{"formula": "Li4SrN2", "sg": "I41/amd", "xc": "r2SCAN with spin–orbit coupling", "remark": "The undoped crystal's own electrons and holes change the coefficient by 10 μV/K or more up to 10¹⁸ per cm³ at 900 K, and the second set's often at heavier doping and lower temperature too. Those values hang on the gap, and on giving electrons and holes the same relaxation time. r2SCAN usually makes a gap too narrow. HSE06 gives these bands a gap of 1.83 eV", "intrinsic carrier conc. (T = 900 K) [cm⁻³]": 4.7e+16}
{"formula": "Nb3TeI7", "sg": "#156", "xc": "HSE06 with spin–orbit coupling", "intrinsic carrier conc. (T = 600 K) [cm⁻³]": 6e+15, "intrinsic carrier conc. (T = 900 K) [cm⁻³]": 4.8e+17}
{"formula": "Hg2GeSiAs4", "sg": "#82", "xc": "r2SCAN with spin–orbit coupling", "remark": "The undoped crystal's own electrons and holes change the coefficient by 10 μV/K or more up to 10¹⁹ per cm³ at 300 K, up to 10¹⁹ at 600 K and up to 10²⁰ at 900 K, and the second set's often at heavier doping and lower temperature too. Those values, of which some even have their sign reversed, hang on the gap, and on giving electrons and holes the same relaxation time. r2SCAN usually makes a gap too narrow", "intrinsic carrier conc. (T = 300 K) [cm⁻³]": 7.3e+17, "intrinsic carrier conc. (T = 600 K) [cm⁻³]": 2.9e+18, "intrinsic carrier conc. (T = 900 K) [cm⁻³]": 7.4e+18}
{"formula": "SrTa2N4", "sg": "Cmcm", "xc": "HSE06 with spin–orbit coupling", "intrinsic carrier conc. (T = 600 K) [cm⁻³]": 1.2e+15, "intrinsic carrier conc. (T = 900 K) [cm⁻³]": 1e+17}
{"formula": "HgCd7Te8", "sg": "F-43m", "xc": "HSE06 with spin–orbit coupling", "intrinsic carrier conc. (T = 600 K) [cm⁻³]": 6.3e+14, "intrinsic carrier conc. (T = 900 K) [cm⁻³]": 3.2e+16}
{"formula": "GeSbTe3", "sg": "#148", "xc": "r2SCAN with spin–orbit coupling", "remark": "The undoped crystal's own electrons and holes change the coefficient by 10 μV/K or more up to 10¹⁸ per cm³ at 300 K, up to 10¹⁹ at 600 K and up to 10²⁰ at 900 K, and the second set's often at heavier doping and lower temperature too. Those values, of which some even have their sign reversed, hang on the gap, and on giving electrons and holes the same relaxation time. r2SCAN usually makes a gap too narrow. HSE06 gives these bands a gap of 0.34 eV", "intrinsic carrier conc. (T = 300 K) [cm⁻³]": 5e+16, "intrinsic carrier conc. (T = 600 K) [cm⁻³]": 1.6e+18, "intrinsic carrier conc. (T = 900 K) [cm⁻³]": 9.3e+18}
{"formula": "Ca2Sb2O2Se3", "sg": "#12", "xc": "HSE06 with spin–orbit coupling", "intrinsic carrier conc. (T = 300 K) [cm⁻³]": 5.2e+13, "intrinsic carrier conc. (T = 600 K) [cm⁻³]": 6.8e+16, "intrinsic carrier conc. (T = 900 K) [cm⁻³]": 1.1e+18}
{"formula": "CdO", "sg": "#156", "xc": "r2SCAN with spin–orbit coupling", "remark": "The undoped crystal's own electrons and holes change the coefficient by 10 μV/K or more up to 10¹⁹ per cm³ at 300 K, up to 10²⁰ at 600 K and up to 10²⁰ at 900 K, and the second set's often at heavier doping and lower temperature too. Those values, of which some even have their sign reversed, hang on the gap, and on giving electrons and holes the same relaxation time. r2SCAN usually makes a gap too narrow. HSE06 gives these bands a gap of 1.04 eV", "intrinsic carrier conc. (T = 300 K) [cm⁻³]": 5.2e+17, "intrinsic carrier conc. (T = 600 K) [cm⁻³]": 4.8e+18, "intrinsic carrier conc. (T = 900 K) [cm⁻³]": 1.5e+19}
{"formula": "gray As", "sg": "R-3m", "xc": "HSE06 with spin–orbit coupling", "intrinsic carrier conc. (T = 300 K) [cm⁻³]": 2.6e+20, "intrinsic carrier conc. (T = 600 K) [cm⁻³]": 2.8e+20, "intrinsic carrier conc. (T = 900 K) [cm⁻³]": 3.2e+20}
{"formula": "half-Heusler BiCuMg", "xc": "HSE06 with spin–orbit coupling", "intrinsic carrier conc. (T = 300 K) [cm⁻³]": 1.3e+21, "intrinsic carrier conc. (T = 600 K) [cm⁻³]": 1.3e+21, "intrinsic carrier conc. (T = 900 K) [cm⁻³]": 1.3e+21}
{"formula": "Sn2AgAs3", "sg": "#9", "xc": "r2SCAN with spin–orbit coupling", "remark": "The undoped crystal's own electrons and holes change the coefficient by 10 μV/K or more up to 10¹⁹ per cm³ at 300 K, up to 10²⁰ at 600 K and up to 10²⁰ at 900 K, and the second set's often at heavier doping and lower temperature too. Those values, of which some even have their sign reversed, hang on the overlap, and on giving electrons and holes the same relaxation time. r2SCAN can close a real gap. HSE06 gives these bands a gap of 0.04 eV", "intrinsic carrier conc. (T = 300 K) [cm⁻³]": 1e+19, "intrinsic carrier conc. (T = 600 K) [cm⁻³]": 2.8e+19, "intrinsic carrier conc. (T = 900 K) [cm⁻³]": 5.9e+19}
{"formula": "NbTe4", "sg": "#124", "xc": "r2SCAN with spin–orbit coupling", "remark": "The undoped crystal's own electrons and holes change the coefficient by 10 μV/K or more up to 10²¹ per cm³ at 300 K, up to 10²¹ at 600 K and up to 10²¹ at 900 K, and the second set's often at heavier doping and lower temperature too. Those values, of which some even have their sign reversed, hang on the overlap, and on giving electrons and holes the same relaxation time. r2SCAN can close a real gap. HSE06 gives these bands no gap", "intrinsic carrier conc. (T = 300 K) [cm⁻³]": 1e+21, "intrinsic carrier conc. (T = 600 K) [cm⁻³]": 1.1e+21, "intrinsic carrier conc. (T = 900 K) [cm⁻³]": 1.1e+21}